Computed values

CsHgBiF6 [P312], neutral F interstitial, 27-atom cell, from the pure elements | HSE06 | defect formation energy: -0.52 eV
beryllium zinc telluride (BeZnTe2) [Pmc21, no. 26], neutral vacancy on the Te sublattice (site 1 of 2), supercell size: 32 atoms, reference: pure elements | r2SCAN+rVV10 | defect formation energy: 3.66 eV
strontium palladium tin antimonide (Sr2Pd4SnSb3) [P-4m2, no. 115], neutral Sr self-interstitial, supercell size: 30 atoms, reference: pure elements | PET-OMAD-S (machine-learned potential) | defect formation energy: 2.24 eV
calcium copper phosphide (CaCu2P2) [P4/nmm, no. 129], neutral Ca-on-Cu antisite defect (5-fold site), supercell size: 30 atoms, reference: pure elements | r2SCAN-L (remark: doubtful: it includes the strain energy of another functional's geometry) | defect formation energy: 0.80 eV
Fe3Co4NiB4 [Cmm2], neutral Ni-on-Co antisite (next to 4 B, 3 Co, 5 Fe and 3 Ni), 36-atom cell, from the pure elements | TM (remark: doubtful: it includes the strain energy of another functional's geometry) | defect formation energy: 0.12 eV
Hg4SSe2Te [I-42m, no. 121], neutral Hg-on-Se antisite defect, supercell size: 32 atoms, reference: pure elements | vdW-DF3-opt2 | defect formation energy: 1.58 eV
Nb2CP MAX phase, neutral vacancy on the P sublattice, supercell size: 32 atoms, reference: pure elements | PBEsol | defect formation energy: 2.65 eV
In2Ga2S3Se [R3m, no. 160], neutral S-on-In antisite defect (site 2 of 2), supercell size: 32 atoms, reference: pure elements | r2SCAN+D3(BJ) | defect formation energy: 2.74 eV
La-Y-In compound La3YIn4 [P4/mmm, no. 123], neutral In-on-La antisite defect (8-fold site), supercell size: 32 atoms, reference: pure elements | OFR2 (remark: doubtful: it includes the strain energy of another functional's geometry) | defect formation energy: 1.13 eV
rubidium gallium bismuth hydride (RbGaBiH) [P3m1, no. 156], neutral vacancy on the Bi sublattice, supercell size: 36 atoms, reference: pure elements | PBEsol (remark: doubtful) | defect formation energy: 2.20 eV
Ag-Cu-In compound Ag3CuIn8 [P422, no. 89], neutral vacancy on the Ag sublattice (site 3 of 3), supercell size: 24 atoms, reference: pure elements | PBEsol | defect formation energy: 0.51 eV
Sb4Se3 [R-3m, no. 166], neutral interstitial O atom, 28-atom cell, Se-rich growth conditions | LDA (remark: doubtful: it includes the strain energy of another functional's geometry) | defect formation energy: -1.04 eV
Ta-W-Mo compound TaW2Mo3 [P4/mmm, no. 123], neutral W-on-Ta antisite defect, supercell size: 24 atoms, reference: pure elements | PET-OMat-S (machine-learned potential) | defect formation energy: 0.42 eV
Pt5PdSe12 [C2/m], neutral Pt vacancy (site 2 of 3), 36-atom cell, from the pure elements | LDA (remark: doubtful: it includes the strain energy of another functional's geometry) | defect formation energy: 2.88 eV
rhodium indium phosphide (Rh2InP) [Pmmn, no. 59], neutral vacancy on the In sublattice, supercell size: 32 atoms, reference: pure elements | HSE06 (remark: doubtful: it includes the strain energy of another functional's geometry) | defect formation energy: 2.66 eV
cesium rubidium telluride (CsRbTe) [P4/nmm, no. 129], neutral vacancy on the Te sublattice, supercell size: 24 atoms, reference: pure elements | PBEsol | defect formation energy: 3.51 eV